First-principles data

crystal, symmetry, case, theory, result
Ca-Ag-Cu compound CaAgCu4, "F-43m, No. 216", "Na substituting for Ca, on 1 of 4 sublattice sites", LDA, D(E) averaged from about 0.4 eV below to about 0.4 eV above E_F 0.349 states/eV per atom
ordered MoP0.75As1.25, "Cm, No. 8", "Se substituting for As (site 3 of 5), on 1 of 15 sublattice sites", rev-vdW-DF2, D(E) averaged from about 0.4 eV below to about 0.4 eV above E_F 0.393 states/eV per atom
hexagonal TiB2, -, -, rev-vdW-DF2, D(E) averaged from about 0.4 eV below to about 0.4 eV above E_F 0.145 states/eV per atom
titanium fluoride (TiF3), "Pm-3m, No. 221", "O substituting for F, on 1 of 24 sublattice sites", LDA, D(E) averaged from about 0.4 eV below to about 0.4 eV above E_F 0.576 states/eV per atom; spin polarisation of the electronic states near the Fermi level 63.49 %; total spin magnetic moment of the cell 6.941 μ_B; maximum site-projected spin moment 0.828 μ_B